Computed values

Q: What does r2SCAN with half a core hole give for an O atom (neighbours In at 2.08 Å (which has 5 O), Zn at 2.17 Å (4 O), In at 2.17 Å (5 O), In at 2.23 Å (6 O); 2.51 Å from the defect) at an O vacancy (charge 0; the missing O was bonded to 1 In, 1 Ga and 2 Zn; nearest metals Ga at 1.5 Å, Zn at 1.7 Å, Zn at 2.1 Å, In at 2.4 Å and Zn at 3.4 Å) in amorphous In-Ga-Zn-O (In:Ga:Zn = 4:2:3) (1 eV broadening, energy scale calibrated to ZnO's measured peak) (remark: not checked against measurements; a learned potential made the glass)?
A: The O K-edge XAS peak cross-section (1st of 3 peaks) is 1.38 Mb, the O K-edge XAS intensity at the top of peak 2 of 3 (as a cross section) is 0.71 Mb and the oxygen K-edge X-ray absorption cross section at peak 3 of 3 is 0.77 Mb.

Q: What does r2SCAN with half a core hole give for an O atom (neighbours In at 2.09 Å (which has 5 O), In at 2.13 Å (4 O), In at 2.29 Å (6 O), In at 2.30 Å (6 O); 2.55 Å from the defect) at an O vacancy (charge +2; the missing O was bonded to 3 In; nearest metals In at 2.2 Å, In at 2.5 Å, Ga at 2.7 Å, Zn at 2.7 Å and Zn at 2.8 Å) in amorphous In-Ga-Zn oxide (In:Ga:Zn = 2:1:1) (1 eV broadening, energy scale calibrated to ZnO's measured peak) (remark: not checked against measurements; a learned potential made the glass; includes a lasting rearrangement of the glass)?
A: The O K-edge XAS peak cross-section (1st of 2 peaks) is 1.10 Mb and the O K-edge XAS intensity at the top of peak 2 of 2 (as a cross section) is 0.85 Mb.

Q: What does r2SCAN with half a core hole give for an O atom (neighbours Ga at 1.89 Å (which has 4 O), Zn at 1.97 Å (4 O), Zn at 2.01 Å (4 O), In at 2.25 Å (6 O); 3.89 Å from the defect) at an O vacancy (charge +2; the missing O was bonded to 1 In, 1 Ga and 1 Zn; nearest metals Zn at 2.7 Å, Zn at 2.7 Å, Ga at 2.8 Å, In at 3.1 Å and Ga at 3.6 Å) in amorphous In-Ga-Zn-O (In:Ga:Zn = 2:1:2) (1 eV broadening, energy scale calibrated to ZnO's measured peak) (remark: not checked against measurements; a learned potential made the glass; includes a lasting rearrangement of the glass)?
A: The O K-edge XAS peak cross-section (1st of 2 peaks) is 1.09 Mb and the O K-edge XAS intensity at the top of peak 2 of 2 (as a cross section) is 1.19 Mb.

Task: estimate the r2SCAN with half a core hole result for an O atom (neighbours Ga at 1.88 Å (which has 4 O), Zn at 1.95 Å (4 O), Zn at 1.99 Å (4 O), Zn at 2.01 Å (5 O)) in amorphous Ga-Zn-O with Ga:Zn = 1:5 (defect-free, quenched sample 3, 1 eV broadening, energy scale calibrated to ZnO's measured peak) (remark: not checked against measurements; a learned potential made the glass).
Answer: O K-edge XAS peak cross-section (1st of 4 peaks) 0.89 Mb, O K-edge XAS intensity at the top of peak 2 of 4 (as a cross section) 1.10 Mb, oxygen K-edge X-ray absorption cross section at peak 3 of 4 0.97 Mb and cross section at the 4th of 4 maxima in the O K-edge XANES 0.66 Mb

Task: estimate the LAK with a full core hole on r2SCAN geometries result for an O atom (neighbours Zn at 1.94 Å (which has 4 O), In at 2.09 Å (5 O), In at 2.10 Å (5 O)) in amorphous In-Ga-Zn-O (In:Ga:Zn = 3:2:1) (defect-free, quenched sample 2, 1 eV broadening, energy scale calibrated to ZnO's measured peak) (remark: not checked against measurements; a learned potential made the glass).
Answer: O K-edge XAS peak cross-section (1st of 3 peaks) 1.05 Mb, O K-edge XAS intensity at the top of peak 2 of 3 (as a cross section) 0.63 Mb and oxygen K-edge X-ray absorption cross section at peak 3 of 3 0.36 Mb

Q: What does r2SCAN with a full core hole give for an O atom (neighbours Ga at 1.83 Å (which has 4 O), Zn at 1.93 Å (4 O), Zn at 1.93 Å (4 O)) in amorphous In-Ga-Zn-O (In:Ga:Zn = 1:3:6) (defect-free, quenched sample 7, 1 eV broadening, energy scale calibrated to ZnO's measured peak) (remark: not checked against measurements; a learned potential made the glass)?
A: The O K-edge XAS peak cross-section (1st of 2 peaks) is 0.94 Mb and the O K-edge XAS intensity at the top of peak 2 of 2 (as a cross section) is 1.14 Mb.

Task: estimate the r2SCAN with half a core hole result for an O atom (neighbours Ga at 1.82 Å (which has 4 O), Ga at 1.87 Å (4 O), In at 2.27 Å (6 O); 2.66 Å from the defect) at an O vacancy (charge +2; the missing O was bonded to 2 Ga and 1 Zn; nearest metals Ga at 2.5 Å, Zn at 2.7 Å, Ga at 2.7 Å, Ga at 2.9 Å and Ga at 3.1 Å) in amorphous In-Ga-Zn oxide (In:Ga:Zn = 1:2:1) (1 eV broadening, energy scale calibrated to ZnO's measured peak) (remark: not checked against measurements; a learned potential made the glass).
Answer: O K-edge XAS peak cross-section (1st of 2 peaks) 1.13 Mb and O K-edge XAS intensity at the top of peak 2 of 2 (as a cross section) 1.09 Mb

Q: What does r2SCAN with a full core hole give for an O atom (neighbours Ga at 1.88 Å (which has 4 O), Ga at 1.90 Å (5 O), Ga at 1.91 Å (5 O)) in amorphous In-Ga oxide (In:Ga = 1:5) (defect-free, quenched sample 8, 1 eV broadening, energy scale calibrated to ZnO's measured peak) (remark: not checked against measurements; a learned potential made the glass)?
A: The O K-edge XAS peak cross-section (1st of 3 peaks) is 1.52 Mb, the O K-edge XAS intensity at the top of peak 2 of 3 (as a cross section) is 0.81 Mb and the oxygen K-edge X-ray absorption cross section at peak 3 of 3 is 0.55 Mb.

Task: estimate the r2SCAN with a full core hole result for an O atom (neighbours In at 2.12 Å (which has 6 O), In at 2.18 Å (6 O), Zn at 2.20 Å (5 O), In at 2.28 Å (5 O)) in amorphous In-Zn-O with In:Zn = 1:2 (defect-free, quenched sample 6, 1 eV broadening, energy scale calibrated to ZnO's measured peak) (remark: not checked against measurements; a learned potential made the glass).
Answer: O K-edge XAS peak cross-section (1st of 4 peaks) 1.02 Mb, O K-edge XAS intensity at the top of peak 2 of 4 (as a cross section) 0.65 Mb, oxygen K-edge X-ray absorption cross section at peak 3 of 4 0.76 Mb and cross section at the 4th of 4 maxima in the O K-edge XANES 0.41 Mb

Task: estimate the LAK with a full core hole on r2SCAN geometries result for an O atom (neighbours In at 2.11 Å (which has 5 O), In at 2.15 Å (5 O), In at 2.19 Å (6 O)) in In2O3 in the amorphous phase (defect-free, quenched sample 7, 1 eV broadening, energy scale calibrated to ZnO's measured peak) (remark: not checked against measurements; a learned potential made the glass).
Answer: O K-edge XAS peak cross-section (1st of 2 peaks) 1.01 Mb and O K-edge XAS intensity at the top of peak 2 of 2 (as a cross section) 0.72 Mb

Q: What does LAK with a full core hole on r2SCAN geometries give for an O atom (neighbours Ga at 1.91 Å (which has 5 O), In at 2.06 Å (5 O), In at 2.16 Å (6 O)) in amorphous In-Ga-Zn-O (In:Ga:Zn = 1:4:1) (defect-free, quenched sample 3, 1 eV broadening, energy scale calibrated to ZnO's measured peak) (remark: not checked against measurements; a learned potential made the glass)?
A: The O K-edge XAS peak cross-section (1st of 2 peaks) is 0.85 Mb and the O K-edge XAS intensity at the top of peak 2 of 2 (as a cross section) is 0.87 Mb.

Task: estimate the LAK with a full core hole on r2SCAN geometries result for an O atom (neighbours Ga at 1.85 Å (which has 5 O), Ga at 2.08 Å (5 O), In at 2.22 Å (6 O)) in amorphous In-Ga-Zn-O (In:Ga:Zn = 2:3:1) (defect-free, quenched sample 6, 1 eV broadening, energy scale calibrated to ZnO's measured peak) (remark: not checked against measurements; a learned potential made the glass).
Answer: O K-edge XAS peak cross-section (1st of 3 peaks) 0.73 Mb, O K-edge XAS intensity at the top of peak 2 of 3 (as a cross section) 0.77 Mb and oxygen K-edge X-ray absorption cross section at peak 3 of 3 0.76 Mb